First-principles data

BEEF-vdW on rev-vdW-DF2 geometries gives an ordered monolayer of the silanetriol C12H28O3Si (O-H* + R-Si(OH)3 → O-Si(OH)2R* + H2O, R = dodecyl) on 4H-SiC(0001), with one OH on each top Si atom (4.07 molecules per nm², 1 per cell) (remark: this kind of calculation missed its lab check; on the hexagonally stacked one of this polytype's two terraces; such changes were mostly too negative; the silanes aren't cross-linked) a change in work function after coating, taken as the vacuum-level step with band bending neglected of 0.38 eV.